Computed values

GGA-PBEsol gives BeNbTe [Cmcm] a logarithmically averaged phonon energy ħω_log of 15.1 meV, a clean-limit London penetration depth of 75 nm, a superconducting coherence length in the clean limit of 24 nm, a relative width of the superconducting gap distribution on the Fermi surface of 51 % and a twice the first moment of the Eliashberg function α²F(ω) of 548 meV². r²SCAN predicts that MoB2 [R-3m] (spin-orbit: if heavy) has a logarithmically averaged phonon energy ħω_log of 37.8 meV and a λ⟨ω²⟩ (r2SCAN, with any SOC correction) of 436 meV². GGA-PBEsol gives Pd4Be7Si [P-3m1] a logarithmically averaged phonon energy ħω_log of 15.6 meV, a clean-limit London penetration depth of 55 nm, a superconducting coherence length in the clean limit of 425 nm, a relative width of the superconducting gap distribution on the Fermi surface of 64 % and a twice the first moment of the Eliashberg function α²F(ω) of 590 meV². r²SCAN predicts that Be4Si2C5 [P-3m1] has a logarithmically averaged phonon energy ħω_log of 47.3 meV, an intrinsic London penetration depth calculated with r²SCAN of 52 nm, a ξ_clean (r²SCAN) of 53 nm, a relative spread of the superconducting gap Δk across the Fermi surface in r2SCAN of 30 % and a λ⟨ω²⟩ (r2SCAN) of 2187 meV². r²SCAN predicts that B2 PdBe (spin-orbit: if heavy) has a logarithmically averaged phonon energy ħω_log of 15.6 meV, a clean-limit London penetration depth (r2SCAN, with any spin-orbit correction) of 33 nm, a clean-limit coherence length (r2SCAN, with any SOC correction) of 942 nm, a relative spread of the superconducting gap over the Fermi surface (r2SCAN, with any SOC correction) of 75 % and a λ⟨ω²⟩ (r2SCAN, with any SOC correction) of 373 meV². r²SCAN gives Mg3Ti2AlB12 [P6mm] (spin-orbit: if heavy) a logarithmically averaged phonon energy ħω_log of 61.2 meV, a clean-limit London penetration depth (r2SCAN, with any spin-orbit correction) of 50 nm, a clean-limit coherence length (r2SCAN, with any SOC correction) of 884 nm, a relative spread of the superconducting gap over the Fermi surface (r2SCAN, with any SOC correction) of 339 % and a λ⟨ω²⟩ (r2SCAN, with any SOC correction) of 1806 meV². r²SCAN predicts that Sc3TcC4 [Immm] has a logarithmically averaged phonon energy ħω_log of 46.4 meV, an intrinsic London penetration depth calculated with r²SCAN of 88 nm, a ξ_clean (r²SCAN) of 967 nm, a relative spread of the superconducting gap Δk across the Fermi surface in r2SCAN of 123 % and a λ⟨ω²⟩ (r2SCAN) of 1258 meV². r²SCAN gives LiMg3Ti2B12 [P6mm] (spin-orbit: if heavy) a logarithmically averaged phonon energy ħω_log of 59.5 meV, a clean-limit London penetration depth (r2SCAN, with any spin-orbit correction) of 58 nm, a clean-limit coherence length (r2SCAN, with any SOC correction) of 92 nm, a relative spread of the superconducting gap over the Fermi surface (r2SCAN, with any SOC correction) of 207 % and a λ⟨ω²⟩ (r2SCAN, with any SOC correction) of 2300 meV². GGA-PBEsol predicts that trigonal BaSi2 has a logarithmically averaged phonon energy ħω_log of 19.9 meV, a clean-limit London penetration depth of 58 nm, a superconducting coherence length in the clean limit of 1797 nm and a twice the first moment of the Eliashberg function α²F(ω) of 263 meV². r²SCAN predicts that CuRuSe4 [P21/c] (spin-orbit: if heavy) has a logarithmically averaged phonon energy ħω_log of 17.0 meV and a λ⟨ω²⟩ (r2SCAN, with any SOC correction) of 109 meV². GGA-PBEsol gives rock-salt ScSe [Fm-3m] a logarithmically averaged phonon energy ħω_log of 12.5 meV, a clean-limit London penetration depth of 45 nm, a superconducting coherence length in the clean limit of 64 nm, a relative width of the superconducting gap distribution on the Fermi surface of 66 % and a twice the first moment of the Eliashberg function α²F(ω) of 209 meV². r²SCAN gives ScB12 [I-42m] (spin-orbit: if heavy) a logarithmically averaged phonon energy ħω_log of 29.5 meV, a clean-limit London penetration depth (r2SCAN, with any spin-orbit correction) of 54 nm, a clean-limit coherence length (r2SCAN, with any SOC correction) of 312 nm, a relative spread of the superconducting gap over the Fermi surface (r2SCAN, with any SOC correction) of 35 % and a λ⟨ω²⟩ (r2SCAN, with any SOC correction) of 1121 meV². GGA-PBEsol predicts that Pd5BH4 [C2/m] has a logarithmically averaged phonon energy ħω_log of 18.3 meV, a clean-limit London penetration depth of 41 nm, a superconducting coherence length in the clean limit of 1390 nm and a twice the first moment of the Eliashberg function α²F(ω) of 1464 meV². GGA-PBEsol gives TiMo4N3 [P2_1/m] a logarithmically averaged phonon energy ħω_log of 19.8 meV, a clean-limit London penetration depth of 69 nm, a superconducting coherence length in the clean limit of 27 nm, a relative width of the superconducting gap distribution on the Fermi surface of 36 % and a twice the first moment of the Eliashberg function α²F(ω) of 751 meV². r²SCAN gives Be8BC3 [Pm-3m] (spin-orbit: if heavy) a logarithmically averaged phonon energy ħω_log of 66.9 meV, a clean-limit London penetration depth (r2SCAN, with any spin-orbit correction) of 47 nm, a clean-limit coherence length (r2SCAN, with any SOC correction) of 440 nm, a relative spread of the superconducting gap over the Fermi surface (r2SCAN, with any SOC correction) of 21 % and a λ⟨ω²⟩ (r2SCAN, with any SOC correction) of 2114 meV². r²SCAN predicts that Mg2TiB6 [P6/mmm] (spin-orbit: if heavy) has a logarithmically averaged phonon energy ħω_log of 61.4 meV, a clean-limit London penetration depth (r2SCAN, with any spin-orbit correction) of 50 nm, a clean-limit coherence length (r2SCAN, with any SOC correction) of 128 nm, a relative spread of the superconducting gap over the Fermi surface (r2SCAN, with any SOC correction) of 258 % and a λ⟨ω²⟩ (r2SCAN, with any SOC correction) of 2285 meV². r²SCAN predicts that V4CAs3 [P63/mmc] (spin-orbit: if heavy) has a logarithmically averaged phonon energy ħω_log of 30.0 meV and a λ⟨ω²⟩ (r2SCAN, with any SOC correction) of 417 meV². GGA-PBEsol predicts that Li3Nb7Pd2 [P4/mmm] has a logarithmically averaged phonon energy ħω_log of 14.7 meV, a clean-limit London penetration depth of 56 nm, a superconducting coherence length in the clean limit of 107 nm, a relative width of the superconducting gap distribution on the Fermi surface of 67 % and a twice the first moment of the Eliashberg function α²F(ω) of 226 meV². r²SCAN gives LiNbB4 [P6/mmm] (spin-orbit: if heavy) a logarithmically averaged phonon energy ħω_log of 48.0 meV and a λ⟨ω²⟩ (r2SCAN, with any SOC correction) of 582 meV². r²SCAN predicts that Ti4P3S [P-3m1] (spin-orbit: if heavy) has a logarithmically averaged phonon energy ħω_log of 25.9 meV and a λ⟨ω²⟩ (r2SCAN, with any SOC correction) of 268 meV².